Computed values

the reaction CH3CH(CH3)NCHCH3* → CH3CH(CH3)NCCH3* + H* on Al-terminated Ni2Al3(10-11); r²SCAN+rVV10//rev-vdW-DF2 (remark: not checked against measurements); ΔE$_{rxn}$ (species adsorbed separately): -0.04 eV
HCOOH* dissociating to HCOO* + H* on Ir(111) at 2.5 Me-amd/nm², 1.61 nm² cell, Me-amd: N,N'-dimethylacetamidinate; r²SCAN+rVV10//rev-vdW-DF2 (remark: not checked against measurements); ΔE$_{rxn}$ (species adsorbed separately): -0.78 eV
reaction Al(C2H5)(acac)* → Al(acac)* + C2H5* on Al/Cu-terminated η2-CuAl(001) (axes b < c < a), acac: acetylacetonate; r²SCAN+rVV10//rev-vdW-DF2 (remark: this method puts whole depositions too far uphill); ΔE$_{rxn}$ (species adsorbed separately): 0.70 eV
fluorinated β-Ga$_2$O$_3$(010) with 11.6 F/nm², ligand transfer F* + SiBr(CH3)3 → Br* + SiF(CH3)3, which hands Br to a top Ga atom (originally bonded to 3 F and 2 O), A = 1.37 nm² per surface cell; rev-vdW-DF2//r²SCAN+rVV10 (remark: not checked against measurements; the ligand ends on another atom; the surface is metastable, as it has a lower form); ΔE (most strongly bound state found → separated products): 0.89 eV
ZrO$_2$(001) (monoclinic, clean surface), etch step *ZrF3 + HF(g) → *ZrF3-F + H (on 1 F) (HF splitting its H-F bond; once the site has reacted with 3 HF), 1.07 nm² slab model; RPBE//r²SCAN+rVV10 (remark: not checked against measurements; other bonds change too; the product isn't quite the equation's; the surface is metastable, as it has a lower form); energy change on forming the product from the separated reactants: 0.10 eV
reaction SiH3CH3* → CH3* + SiH3* on Si-terminated CoSi2(111) precovered with 1.3 iPr-amd per nm², 1.49 nm² cell, iPr-amd: N,N'-diisopropylacetamidinate; RPBE//rev-vdW-DF2 (remark: not checked against measurements); ΔE$_{rxn}$ (species adsorbed separately): 0.17 eV
the reaction CH3OH* → CH3O* + H* on Mo(110) precovered with 1.7 C6H6 per nm², 1.75 nm² cell; rev-vdW-DF2 (remark: not checked against measurements); ΔE$_{rxn}$ (species adsorbed separately): -1.55 eV
reaction Hf(N(CH3)2)4(NH)* → Hf(HN(CH3)2)(N(CH3)2)3N* on Hf/N-terminated HfN(100); RPBE//rev-vdW-DF2 (remark: this method puts whole depositions too far uphill); ΔE$_{rxn}$ (species adsorbed separately): 0.71 eV
the reaction Al(N(CH3)2)(hfac)* → Al(N(CH3)2)* + hfac* on Al/Cu-terminated θ-CuAl2(101), hfac: hexafluoroacetylacetonate; r²SCAN+rVV10//rev-vdW-DF2 (remark: this method puts whole depositions too far uphill; the surface itself rearranges); ΔE$_{rxn}$ (species adsorbed separately): 1.03 eV
cyclo[CCH$_2$CH$_2$CHCCH$_2$CHCH]* → cyclo[CCH$_2$CHCHCCH$_2$CHCH]* + H* on Rh(100); RPBE//rev-vdW-DF2 (remark: not checked against measurements); ΔE$_{rxn}$ (species adsorbed separately): 0.00 eV
β-Si$_3$N$_4$(0001) with a mixed termination of 6.0 NH and 6.0 Cl per nm², etch step (*N)2(*NH)SiCl + HF(g) + HF(g) → (*N)2SiClF + *NH2 + HF(g) (HF breaking the Si-N back bond (to *NH), with a second HF as the proton's relay), 1.50 nm² slab model; HSE06-D3(BJ)//r²SCAN+rVV10 (remark: not checked against measurements; the path runs on past a lower adduct); overall reaction energy (isolated reactants to isolated products): 1.43 eV; reaction energy from separated reactants to adsorbed products: 1.18 eV; energy required to desorb the volatile reaction product: 0.26 eV
formation of Al(CH$_3$)$_2$* and H* from AlH(CH$_3$)$_2$* on the Al/Ir-terminated IrAl(110) slab with Cl preadsorbed at an areal density of 7.8 nm⁻², lateral cell area: 1.02 nm²; rev-vdW-DF2 (remark: this method puts whole depositions too far uphill; an adsorbed state may be short-lived; it may split as it lands); ΔE$_{rxn}$ (species adsorbed separately): -0.58 eV